Crystal; System; Method; Remark; Result
SiOCH, modeled as methylated amorphous SiO2 with 2.8 Si-CH3 and 1.4 OH per nm²; "RuO4 adsorbed on a full inhibitor layer of octylphosphonic acid (bound by OctPO3H2 + OH* → PC8H18O3* + H2O; 0.7 per nm²), 1.45 nm² slab cell, gas phase at 10 Pa"; transition-state theory on HSE06-D3(BJ)//r2SCAN+rVV10; "not checked against measurements; one patch of a glass that a learned potential made; the slab may have a lower form; with estimated vibrations"; common logarithm of the fraction of sites occupied by the intact molecule at equilibrium at 250 °C, disregarding reactions -7.5
NH2/NH-terminated amorphous Si3N4 (4.3 NH2/nm², 4.3 NH/nm²); "MoO2Cl2 adsorbed on a full inhibitor layer of benzotriazole (bound by benzotriazole + NH2* → C6H4N3* + NH3; 3.4 per nm²), 1.16 nm² slab cell, gas phase at 10 Pa"; transition-state theory on rev-vdW-DF2//r2SCAN+rVV10; "not checked against measurements; one patch of a glass that a learned potential made; the slab has a lower form; with estimated vibrations"; common logarithm of the fraction of sites occupied by the intact molecule at equilibrium at 400 °C, disregarding reactions -9.2